DFT (r2SCAN) run on BaAu2AgGa (I-4m2, #119) finished: lattice constant a = 4.509 Å, lattice constant c = 11.75 Å